Calculated properties

[DFT-r2SCAN] amorphous oxide of Ga and Zn in the atomic ratio 2:1, Ga atom (neighbours O at 1.83, 1.90, 1.93 and 2.01 Å; nearest metal Ga at 2.88 Å; 1.76 Å from the defect) at an O vacancy (charge +1; the missing O was bonded to 2 Ga and 1 Zn; nearest metals Ga at 1.7 Å, Ga at 1.8 Å, Zn at 2.1 Å, Zn at 3.1 Å and Ga at 3.3 Å) (remark: not checked against measurements; a learned potential made the glass; this method's Ga and In couplings were 30 to 70% too small in two measured radicals; the isotropic part lacks core polarization; this form is never the stable one in HSE06): A_iso(⁶⁹Ga) = 486 MHz, smallest-magnitude principal value of the ⁶⁹Ga hyperfine tensor = 458 MHz, ⁶⁹Ga hyperfine principal value (intermediate in magnitude) = 461 MHz, largest-magnitude principal component of the gallium-69 hyperfine interaction = 538 MHz